* Si₄Ti₃Zr in Pm, No. 6: PET-MAD-S 1.6 (machine-learned potential) shear modulus (Hill average) 93.18 GPa, Young's modulus (Hill average) 227.4 GPa, Poisson's ratio (Hill average) 0.220, longitudinal speed of sound in a polycrystal 7.496 km/s, transverse speed of sound in a polycrystal 4.490 km/s, elastic Debye temperature 592.0 K
* CGe₂Si in R3m, No. 160: rev-vdW-DF2 volume 16.0 Å³/atom
* GeC in P63/mmc: GFN1-xTB (tight binding) (remark: doubtful: it relaxed to a cell whose proportions differ from the given one's by over 8%) volume 20.7 Å³/atom
* MoReSe₄ in Cm, No. 8: rev-vdW-DF2 density of states within about 0.2 eV of the Fermi level 0.434 states/eV per atom
* zinc monoselenide in P6₃mc, No. 186, cell parameters taken from ZnS: PBE0@PBE calculated smallest direct gap 3.679 eV; vs experiment: unstrained ZnSe (wurtzite, P63mc): band gap 2.8 eV
* ClNZr₂ in P6̄m2, No. 187: GGA-PBE calculated band gap 0.00 eV
* AlLa₃O₉Ti₂ in P4/mmm, No. 123: GGA-PBEsol energy of formation -3.32 eV/atom
* CTaV in P3m1, No. 156: vdW-DF-C09 energy of formation -0.58 eV/atom
* AlTaTe₄ in P6̄m2, No. 187: GGA-PBEsol density of states within about 0.4 eV of the Fermi level 0.635 states/eV per atom
* MnZr2Al in Fm-3m: DFT-LDA net moment 0.00 μB/atom
* elemental selenium in Pm3̄m, No. 221: r²SCAN+rVV10 bulk modulus 82 GPa; vs experiment: Se (P3121): bulk modulus 7.9 GPa (298 K, isothermal, crystalline)
* HfZrN in Cmmm, -3.6% biaxial strain in the (100) plane: SevenNet-l3i5 (machine-learned potential) energy relative to the unstrained cell 41.75 meV/atom, mean in-plane stress, positive in tension -12.02 GPa